Ga2S3, Zn substituting for Ga (6-fold site) in a sheet, 1 in 16 by PBEsol (remark: doubtful) => work function 6.60 eV
CaZn4Al2 (101) (I4/mmm), thickness t = 12.3 Å by r2SCAN+D3(BJ)-ATM => work function 4.47 eV
PtCu2 (10-10) (P-3m1), thickness t = 9.2 Å by HSE06 => work function 4.87 eV
ordered CdS0.5Se0.5 (110) (I41/amd), thickness t = 5.9 Å by LDA => work function 5.27 eV
ZrTaC2 (P4/nmm), (001) surface, 9.1 Å film by HSE06 => work function 3.14 eV
Fe4Ge (110) (I4/m), thickness t = 13.1 Å by HSE06 (remark: doubtful) => work function 3.73 eV
VMoAs4 (Cm), (010) surface, 9.8 Å film by PBEsol => work function 4.64 eV
ZrRhCuIn (F-43m), (110) surface, 11.3 Å film by PBEsol => work function 4.09 eV
Ti2TaAl3 (010) (Cmmm), thickness t = 5.9 Å by MS-B86bl => work function 3.94 eV
Y5Bi4Se (110) (I4/m), thickness t = 20.6 Å by HSE06 => work function 3.62 eV
Ta5Mo (10-10) (P-3m1), thickness t = 8.0 Å by r2SCAN+SOC => work function 3.86 eV
Nb2IrCo3 (P63/mmc), (10-10) surface, 4.1 Å film by HSE06 => work function 3.88 eV